Calculated properties

Formula	Symmetry	System	Functional	Remark	Formation energy [eV]
intermetallic Ta4MoCr	P4/mmm	neutral Ta-on-Mo antisite defect, 24-atom cell, from the pure elements	HSE06	doubtful: it includes the strain energy of another functional's geometry	0.9
Hf5Rh4Cu	P4/mmm	neutral Cu-on-Rh antisite (next to 1 Cu, 8 Hf and 5 Rh), 40-atom cell, from the pure elements	PBEsol	-	1.4
Cs2PdSeTe	Imm2	neutral Cu interstitial, 35-atom cell, from the pure elements	HSE06	doubtful: it includes the strain energy of another functional's geometry	2.0
niobium indium gallium carbide Nb4InGaC2	P-6m2	neutral Nb self-interstitial, 32-atom cell, from the pure elements	r²SCAN+SOC	doubtful: it includes the strain energy of another functional's geometry	1.7
Y8P4Se3	C2/m	neutral Y vacancy (next to 3 P and 2 Se), 30-atom cell, from the pure elements	LDA	doubtful: it includes the strain energy of another functional's geometry	3.6
G-phase Ti6Ni7Al16	-	neutral Ni-on-Ti antisite defect, 29-atom cell, from the pure elements	LDA	doubtful: it includes the strain energy of another functional's geometry	0.6
Ag2Al	P-62m	neutral Al vacancy (site 2 of 2), 27-atom cell, Al-rich	HSE06	doubtful: it includes the strain energy of another functional's geometry	0.3
shandite-type Pd3Pb2Se2	-	neutral Pb self-interstitial, 28-atom cell, from the pure elements	PBEsol	-	2.0
silver tin selenide Ag5SnSe6	C2/m	neutral Se-on-Ag antisite defect (site 3 of 3), 36-atom cell, from the pure elements	HSE06	doubtful: it includes the strain energy of another functional's geometry	0.6
Ta2W2MoSi10	Fmm2	neutral W vacancy (site 1 of 2), 45-atom cell, from the pure elements	BEEF-vdW	doubtful: it includes the strain energy of another functional's geometry	4.0
ordered GeS0.25Se0.75	P2_1/m	neutral Se vacancy (site 1 of 3), 32-atom cell, from the pure elements	HSE06	doubtful: it includes the strain energy of another functional's geometry	2.4
Zn6S4SeTe	Cm	neutral S vacancy (site 2 of 4), 36-atom cell, from the pure elements	r²SCAN+SOC	doubtful: it includes the strain energy of another functional's geometry	4.2
intermetallic Zr2VCo3	R-3m	neutral vanadium-on-Zr antisite defect, 24-atom cell, from the pure elements	r2SCAN	doubtful	0.5
Ta4VGe3	C2/c	neutral Ge vacancy (next to 2 Ge and 8 Ta), 32-atom cell, from the pure elements	PET-MAD-S 1.6 (machine-learned potential)	-	1.3
Y6BS5	C2/m	neutral S vacancy (site 1 of 3), 36-atom cell, from the pure elements	HSE06	doubtful: it includes the strain energy of another functional's geometry	4.6
Pt2BiSe3	R-3m	neutral Bi vacancy, 48-atom cell, from the pure elements	r2SCAN	doubtful: it includes the strain energy of another functional's geometry	-0.2